According to r2SCAN ΔSCF on r2SCAN+rVV10 geometries, a C atom (bonded to N and 2 C, and to Pd of the surface) of intact adsorbed aniline on clean Pd(111) surface (adsorbate coverage of 0.95 per nm²) (remark: not checked against measurements) has a core-level C 1s binding-energy shift (relative to C bonded to N and 2 C in gaseous aniline, after adding the adsorbate-free surface's work function) of -0.49 eV, an initial-state part of the C 1s shift (relative to C bonded to N and 2 C in gaseous aniline, after adding the adsorbate-free surface's work function) of 2.57 eV and a final-state (screening) part of the C 1s shift (relative to C bonded to N and 2 C in gaseous aniline, after adding the adsorbate-free surface's work function) of -3.06 eV.
According to PBEsol ΔSCF on r2SCAN+rVV10 geometries, a C atom (bonded to 3 F and C; one of 2 alike) of intact adsorbed hexafluoroacetylacetone (enol) on bare, unpassivated (-111) surface of the monoclinic polymorph of HfO2 (adsorbate coverage of 0.76 per nm²) (remark: not checked against measurements; at best metastable, as a reacted form is lower) has a core-level C 1s binding-energy shift relative to C bonded to 3 F and C in gaseous Hhfac, a mean over 2 such atoms of -1.32 eV.
According to PBEsol ΔSCF on r2SCAN+rVV10 geometries, a C atom (bonded to H, C and S, and to Ge of the surface; one of 2 alike) of intact adsorbed thiophene on bare Ge(100), with buckled dimers (p(2×2)) (coverage 0.78 per nm²) (remark: not checked against measurements) has a core-level C 1s binding-energy shift (relative to C bonded to H, C and S in gaseous thiophene) of -1.24 eV.
At the HSE06 ΔSCF level, a C atom (bonded to 3 C at 1.55 to 1.57 Å; 0.5 Å from the defect's centre; 6.6 Å into the 4H-SiC from the interface at the C face (000-1) of 4H-SiC) at a Si vacancy (charge +1; spin moment 1 μB; 6.4 Å into the 4H-SiC from the interface at the C face (000-1) of 4H-SiC) in a stack of SiO2/4H-SiC (polar faces) (remark: atoms' shifts narrowly missed their lab check; one small model of the interface; the mean of any spin-split line; atoms move off their sites) shows a C 1s core-level shift relative to the mean binding energy inside defect-free 4H-SiC of 2.63 eV.
At the r2SCAN ΔSCF on r2SCAN+rVV10 geometries level, a C atom (bonded to H and 2 C, and to 2 Mo of the surface; C-C 1.52 Å, C-surface Mo 2.36 to 2.41 Å) of intact adsorbed CoCp2 on clean Mo(110) surface (adsorbate coverage of 0.89 per nm²) (remark: not checked against measurements; partly dissociated, with a bond stretched by over 18%) shows an EB(C 1s) + Φ(adsorbate-free surface) − EB(C 1s of C bonded to 4 H in gas-phase CH4) of -1.81 eV, an initial-state C 1s binding energy shift (vs. C bound to 4 H in gaseous CH4, work function of the adsorbate-free surface added) of 2.55 eV and a final-state (FS) term of the C 1s CLS (ref. C bound to 4 H in CH4 gas, adsorbate-free surface WF added) of -4.36 eV.
According to HSE06 ΔSCF on r2SCAN+rVV10 geometries, a C atom (in C6H18HfN3; bonded to 3 H and N; one of 6 alike) of the adsorbed product of the step O-H* + Hf(NMe2)4 → O-Hf(NMe2)3* + HNMe2 on β-Si3N4(0001) slab terminated by 6.0 OH and 6.0 NH per square nanometer of surface (adsorbate coverage of 0.67 per nm²) (remark: not checked against measurements; the surface is metastable, as it has a lower form; the product may have lower forms) has a core-level C 1s binding-energy shift relative to C bonded to 3 H and N in gaseous Hf(NMe2)4, a mean over 8 such atoms of 0.13 eV.
According to RPBE ΔSCF on r2SCAN+rVV10 geometries, a C atom (bonded to 3 H and Si; one of 3 alike) of intact adsorbed SiMe3Cl on clean Cu(100) surface (adsorbate coverage of 0.99 per nm²) (remark: not checked against measurements; the hole is probably overscreened in this small cell) has a C 1s core-level shift relative to C bonded to 3 H and Si in gas-phase SiMe3Cl (adsorbate-free surface's work function added) of -1.12 eV.
At the HSE06 ΔSCF on r2SCAN+rVV10 geometries level, a C atom (bonded to H, N and C; one of 2 alike) of intact adsorbed pyrrole on pristine (101) facet of anatase TiO2 (adsorbate coverage of 0.86 per nm²) (remark: not checked against measurements) shows a core-level C 1s binding-energy shift (relative to C bonded to H, N and C in gaseous pyrrole) of -0.35 eV.
At the HSE06 ΔSCF on r2SCAN+rVV10 geometries level, a C atom (in C13H17HfO4; bonded to H, 2 C and Hf; C-C 1.41 to 1.42 Å, C-Hf 2.53 Å; one of 4 alike) of the adsorbed product of the step O-Hf(MeCp)2(OMe)* + O3 → O-Hf(MeCp)(OMe)(MeCpO3)* (earlier: Hf(MeCp)2Me(OMe) binds at O-H and loses Me as CH4) on silanol-terminated SiO2 (α-cristobalite, (101) face) with 4.9 single ≡Si–OH sites per nm² (adsorbate coverage of 0.61 per nm²) (remark: not checked against measurements; the product may have lower forms) shows a core-level C 1s binding-energy shift (relative to C bonded to H, 2 C and Hf in gaseous Hf(MeCp)2Me(OMe), a mean over 4 such atoms) of 0.56 eV.
At the HSE06 ΔSCF on r2SCAN+rVV10 geometries level, a C atom (in C2H5S; bonded to 3 H and C) of reacted EtSH (split into C2H5S (on Zr) and H (on O)) on bare, unpassivated (001) surface of the monoclinic polymorph of ZrO2 (adsorbate coverage of 0.93 per nm²) (remark: not checked against measurements; the surface is metastable, as it has a lower form; other products may be lower) shows a shift in carbon 1s binding energy from that of C bonded to 3 H and C in ethyl mercaptan vapor of -0.95 eV.
At the PBEsol ΔSCF on r2SCAN+rVV10 geometries level, a C atom (in C3H9Si; bonded to 3 H and Si) of reacted SiMe3Cl (split into C3H9Si (on Ta) and Cl (on Ta)) on clean Ta(110) surface (adsorbate coverage of 0.81 per nm²) (remark: not checked against measurements; other products may be lower) shows a C 1s core-level shift relative to C bonded to 3 H and Si in gas-phase SiMe3Cl (adsorbate-free surface's work function added) of -1.44 eV.
At the PBEsol ΔSCF on r2SCAN+rVV10 geometries level, a C atom (in C9H17N2Zr; bonded to H, 2 C and Zr; one of 5 alike) of the adsorbed product of the step Si-H* + ZrCp(NMe2)3 → Si-Zr(C5H5)(NMe2)2* + HNMe2 on Si0.5Ge0.5(100)-(2×1), with one H on each dimer atom (coverage 0.82 per nm²) (remark: not checked against measurements; one random arrangement of the alloy; the product may have lower forms) shows a core-level C 1s binding-energy shift relative to C bonded to H, 2 C and Zr in gaseous ZrCp(NMe2)3 of -0.22 eV.
According to RPBE ΔSCF on r2SCAN+rVV10 geometries, a C atom (bonded to 3 H and O; one of 3 alike) of intact adsorbed Si(nPr)(OMe)3 on bare Ru(0001) (coverage 0.63 per nm²) (remark: not checked against measurements) has a core-level C 1s binding-energy shift (relative to C bonded to 3 H and O in gaseous Si(nPr)(OMe)3, a mean over 3 such atoms, after adding the adsorbate-free surface's work function) of -0.84 eV.
According to r2SCAN ΔSCF on r2SCAN+rVV10 geometries, a C atom (bonded to H, C and Co, and to Ir of the surface) of intact adsorbed dicobalt hexacarbonyl tert-butylacetylene on clean Ir(111) surface (adsorbate coverage of 0.63 per nm²) (remark: not checked against measurements; partly dissociated, with a bond stretched by over 18%; at best metastable, as a reacted form is lower) has a core-level C 1s binding-energy shift (relative to C bonded to H, C and 2 Co in gaseous CCTBA, after adding the adsorbate-free surface's work function) of -1.22 eV, an initial-state part of the C 1s shift (relative to C bonded to H, C and 2 Co in gaseous CCTBA, after adding the adsorbate-free surface's work function) of 1.17 eV and a final-state (screening) part of the C 1s shift (relative to C bonded to H, C and 2 Co in gaseous CCTBA, after adding the adsorbate-free surface's work function) of -2.39 eV.
According to r2SCAN ΔSCF on r2SCAN+rVV10 geometries, a C atom (in C8H24N4Ta; bonded to 3 H and N; one of 8 alike) of the adsorbed product of the step O-H* + Ta(NMe2)5 → O-Ta(NMe2)4* + HNMe2 on hydroxylated wurtzite ZnO(10-10), with 3.0 terminal OH, 3.0 bridging OH and 3.0 H2O per nm² of surface (adsorbate coverage of 0.75 per nm²) (remark: not checked against measurements; the product may have lower forms) has a core-level C 1s binding-energy shift relative to C bonded to 3 H and N in gaseous Ta(NMe2)5 of -0.86 eV, an initial-state part of the C 1s shift (relative to C bonded to 3 H and N in gaseous Ta(NMe2)5) of 0.12 eV and a final-state (screening) part of the C 1s shift (relative to C bonded to 3 H and N in gaseous Ta(NMe2)5) of -0.98 eV.
At the r2SCAN ΔSCF on r2SCAN+rVV10 geometries level, a C atom (bonded to 3 H and N; one of 4 alike) of intact adsorbed Hf(NEtMe)4 on clean (10-10)-oriented AlN surface (adsorbate coverage of 0.59 per nm²) (remark: not checked against measurements; partly dissociated, with a bond stretched by over 18%; at best metastable, as a reacted form is lower) shows a C 1s binding-energy shift relative to gas-phase Hf(NEtMe)4 (C bonded to 3 H and N), averaged over 4 atoms of this kind of -0.49 eV, an initial-state term of the C 1s BE shift, ref. C bonded to 3 H and N in gaseous Hf(NEtMe)4 (average of 4 such atoms) of 0.83 eV and a screening contribution to the C 1s CLS relative to gas-phase TEMAHf (C bonded to 3 H and N, averaged over 4 such atoms) of -1.32 eV.